First-principles data

According to DFT (PBEsol), rhombohedral LaNiO3 has a net moment of 0.05 μB per atom.